At the r2SCAN+rVV10 level, the Au(001)/FeSi-type RhSi(110) interface shows an interface separation energy of 2.51 J/m2, an effective work of adhesion min(W_sep, 2γ_metal) of 2.51 J/m2 and a vertical distance across the interface of 1.68 Å.
According to DFT (r2SCAN), NbAl₃ on top of Ga₂AsSb(001) has an interfacial energy of 1.29 J/m2.
At the DFT (r2SCAN) level, an interfacial Ga_Ge or Ga_Si defect in the Si₀.₇₅Ge₀.₂₅/Si(001) heterostructure (1.69×10¹⁴ per cm²) (remark: the alloy is an ordered stand-in) shows a substitutional impurity energy on the germanium site in the second atomic plane of Si₀.₇₅Ge₀.₂₅, referenced to the principal interface site of 0.04 eV, a substitutional impurity energy on the silicon site in the second atomic plane of Si₀.₇₅Ge₀.₂₅, referenced to the principal interface site of 0.00 eV and a dopant energy on the Si sublattice deep inside Si₀.₇₅Ge₀.₂₅, relative to the primary interface site of -0.04 eV.
According to r2SCAN+rVV10, Ir₂P(100) (Fm3̄m) on WS₂(0001) (P6₃/mmc) (remark: this method failed a lab check: work of separation) has a work of separation per unit area of 1.75 J/m2.
At the r2SCAN+rVV10 with HSE06 band edges level, W(110) on LaOBr(001) (matlockite structure) shows an electron barrier height of 1.32 eV.
At the r2SCAN+rVV10 level, P63/mcm Ti5Si3(10-10) on P4/nmm ZrSiS(001) shows a work of separation per unit area of 2.69 J/m2, a smallest cross-interface atomic separation of 2.46 Å and a contact potential difference (CPD) of -1.12 eV.
At the r2SCAN+rVV10 level, Zr₃Al₃C₅(0001) (P6₃/mmc) on Ir(111) (Fm3̄m) shows a work of separation per unit area of 4.34 J/m2, a smallest cross-interface atomic separation of 2.42 Å and a contact potential difference (CPD) of -2.31 eV.
According to DFT (r2SCAN), a largely disordered BaZr/amorphous ZrO₂ gate stack, with 7 interfacial O atoms per nm² (remark: a learned potential made the glass; this method failed its lab check) has an effective workfunction Φ_eff of 3.560 eV.
According to r2SCAN+rVV10, I4/mmm TiAl3(001) on Fm-3m PbS(100) has a smallest cross-interface atomic separation of 2.38 Å and a dipole-induced potential shift at the interface of 0.37 eV.
According to r2SCAN+rVV10, Fm-3m Au(100) on I4/m Ba2CaWO6(001) has a smallest cross-interface atomic separation of 2.19 Å and a dipole-induced potential shift at the interface of 2.54 eV.
According to r2SCAN+rVV10, P63/mmc Al5C3N(0001) on P3121 BaZnO2(10-10) has a work of separation per unit area of 1.85 J/m2, a smallest cross-interface atomic separation of 1.84 Å and a dipole-induced potential shift at the interface of 0.14 eV.
At the DFT (r2SCAN) level, amorphous SiN₀.₅₂O₁.₂₂ on top of 4H-SiC (remark: a learned potential made the glass) shows a dielectric film density of 2.412 g/cm3 and an ε∞ of the gate dielectric of 2.592.
At the DFT (r2SCAN) level, a crystalline TiAlN₂/amorphous HfO₂ gate stack (remark: a learned potential made the glass) shows a workfunction of the detached gate metal of 2.488 eV and an ideal work of separation with unrelaxed surfaces of 2.197 J/m2.
According to HSE06 + SOC, the Ga0.3125Al0.6875P–GaP0.8125As0.1875 heterointerface, (001) orientation, at the in-plane lattice constant of GaP0.8125As0.1875 has a conduction-band offset (GaP0.8125As0.1875 minus Ga0.3125Al0.6875P) of 0.446 eV, a valence-band offset (Ga0.3125Al0.6875P minus GaP0.8125As0.1875) of -0.523 eV, a calculated band gap of Ga0.3125Al0.6875P of 2.198 eV and a calculated band gap of GaP0.8125As0.1875 of 2.120 eV.
At the r2SCAN+rVV10 level, the Ni(001)/zircon-type ZrSiO₄(101) interface shows a vertical distance across the interface of 1.90 Å.
At the hybrid DFT (HSE06) level, Al_Si substitutional defect at the Si(111)-SiO₂ interface, graded-interface model (1.95×10¹⁴ per cm²) (remark: a nearly equal site gives another shift; energies inside the insulator are largely the cost of charging the slab; a lone dopant may differ; an idealized interface; this method failed its lab check) shows a substitutional impurity energy in the bulk of the silicon, referenced to the principal interfacial site of 1.01 eV and an energy on the substitutional site in the first atomic layer of Si relative to the main interface site of 0.00 eV.
At the r2SCAN+rVV10 level, HfO₂(110) (Fm3̄m) on InAs(110) (F4̄3m) shows a work of separation per unit area of 0.93 J/m2, a smallest cross-interface atomic separation of 2.03 Å and a dipole-induced potential shift at the interface of -1.31 eV.
At the HSE06 + SOC level, the Zn₀.₆₂₅Hg₀.₃₇₅Se–Mg₀.₅₆₂₅Hg₀.₄₃₇₅Se heterointerface, (001) orientation, at the in-plane lattice constant of InP shows a conduction-band offset (Mg0.5625Hg0.4375Se minus Zn0.625Hg0.375Se) of 0.118 eV, a valence-band offset (Zn0.625Hg0.375Se minus Mg0.5625Hg0.4375Se) of 0.322 eV, a calculated band gap of Zn0.625Hg0.375Se of 1.094 eV and a calculated band gap of Mg0.5625Hg0.4375Se of 1.535 eV.
According to DFT (r2SCAN), Er on In2AsP(110) has an interfacial energy of -4.01 J/m2.
According to DFT (r2SCAN), a BaCa/amorphous HfO₂ gate stack (remark: a learned potential made the glass) has a workfunction of the detached gate metal of 2.484 eV.
According to r2SCAN+rVV10 with HSE06 band edges, Si(100) (Fd3̄m) deposited on PtGeSe(010) (Pca2₁) has a valence-band offset (Si minus PtGeSe) of 0.36 eV and a conduction-band offset (Si minus PtGeSe) of 0.58 eV.
At the r2SCAN with HSE06 band edges level, Mo₂B on top of AlN(0001) (remark: this method failed its lab check) shows an electron barrier height of 2.61 eV and a hole barrier height of 3.00 eV.
At the r2SCAN with HSE06 band edges level, AuIn₂ on top of 4H-SiC(0001̄) (remark: this method failed its lab check) shows an electron barrier height of 1.73 eV and a hole barrier height of 1.41 eV.
According to r2SCAN+rVV10, Pnma Ca3AsN(100) on Pn-3m SiC2N4(110) has a work of separation per unit area of 0.85 J/m2, a smallest cross-interface atomic separation of 2.53 Å and a dipole-induced potential shift at the interface of -2.93 eV.
At the r2SCAN+rVV10 with HSE06 band edges level, Ba₂TiSi₂O₈(100) (P4bm) deposited on WSe₂(0001) (P6₃/mmc) shows a valence-band offset (Ba₂TiSi₂O₈ minus WSe₂) of -2.77 eV and a conduction-band offset (Ba₂TiSi₂O₈ minus WSe₂) of 1.67 eV.
According to DFT (r2SCAN), an a-SiO₂/largely crystalline HfO₂ stack with a dipole layer of YbO_x (remark: a learned potential made the glass) has a change in threshold voltage of -0.272 V, a Δt (thickness added to the stack) of 2.477 Å and an excess energy per cation over the crystalline oxide of 0.145 eV.
At the r2SCAN+rVV10 with HSE06 band edges level, P6/mmm NbB2(10-11) on Fm-3m RbH(100) (remark: this method failed a lab check: a barrier's change between two metals on one substrate) shows an electron barrier height of 0.52 eV and a hole barrier height of 3.39 eV.
At the r2SCAN+rVV10 level, ZrSiS(001) (P4/nmm) on ZnGa₂Se₄(001) (I4̄) shows a smallest cross-interface atomic separation of 2.34 Å and a dipole-induced potential shift at the interface of -1.25 eV.
According to r2SCAN with HSE06 band edges, ScNiGa2 on β-Ga2O3(001) (remark: this method failed its lab check) has an electron barrier height of -0.08 eV and a hole barrier height of 4.27 eV.
According to r2SCAN with hybrid band edges, amorphous Ga₀.₆Y₀.₄O₁.₂₉N₀.₁₄ on top of 4H-SiC (remark: a learned potential made the glass) has a valence-band offset ΔEv (barrier for holes) of 1.814 eV.
At the r2SCAN+rVV10 level, Nb₂Se(001) (C2/m) on InSe(0001) (P6̄m2) shows a smallest cross-interface atomic separation of 2.94 Å and a dipole-induced potential shift at the interface of -0.57 eV.
According to r2SCAN+rVV10, the Pd(111)/C(001) (diamond type) interface (remark: this method failed its lab check) has an interface separation energy of 3.90 J/m2, an effective work of adhesion min(W_sep, 2γ_metal) of 3.78 J/m2 and a contact angle (CA) of 0 degrees. Experiment gives Pd on C (graphite) a work of adhesion of 2.5 J/m² (1833 K, liquid metal, contact angle).